Simulation summary

Zr2BiF11 [Ibam]
functional: DFT-r2SCAN
ρ_calc: 4.70 g/cc
decomposition energy ΔEd (compound minus competing phases): 14 meV/atom
cohesive energy Ec: 5.26 eV/atom